Simulation summary

crystal & system & functional & remark & result \\
\hline
a single Cu adatom on Ru(0001) with Bi in a quarter of its top layer & - & transition-state theory on r2SCAN+rVV10 with PBEsol's prefactor & not checked against measurements; the slab's magnetism may be an artefact; the clean slab's structure differs between functionals; the added element's arrangement is assumed & rate per path of hopping in the easiest direction (25 °C) 37 s⁻¹; rate per path of hopping in the easiest direction (100 °C) 6200 s⁻¹; rate per path of hopping in the easiest direction (250 °C) 2.1e+06 s⁻¹; rate per path of hopping in the easiest direction (400 °C) 5.4e+07 s⁻¹ \\
Si vacancy with added H near the interface of HfO2/SiO2 on Si0.75Ge0.25(001) strained to Si & 3.1 Å into Si$_{0.75}$Ge$_{0.25}$ from interface 1 (top (001) face of Si$_{0.75}$Ge$_{0.25}$, in contact with SiO$_{2}$) & HSE06 hybrid DFT & one site in one model; the defect moves or rebonds away from this site; an unsure charge correction; not checked against measurements & binding energy (positive if bound) relative to a free H atom (charge -4 before and after) 2.27 eV; binding energy (positive if bound) relative to a free H atom (Fermi level at the VBM of Si0.75Ge0.25) 2.27 eV; binding energy (positive if bound) relative to a free H atom (Fermi level at mid-gap of Si0.75Ge0.25) 2.27 eV; binding energy (positive if bound) relative to a free H atom (Fermi level at the CBM of Si0.75Ge0.25) 2.27 eV \\